DFT results

Within r2SCAN, Fe₃Ir (Immm, No. 71) is found to have a formation energy of -0.2 eV/atom. Mg2InTaN4 (I-42m) was studied in r2SCAN, where its formation energy equals -1.0 eV/atom. Sc₅RuAl₂ (Pbam, No. 55) was studied in r2SCAN, where its formation energy equals -0.4 eV/atom. Within r²SCAN+rVV10, Li₂Tl₃Br₅ (Immm, No. 71) is found to have a formation energy of -1.3 eV/atom.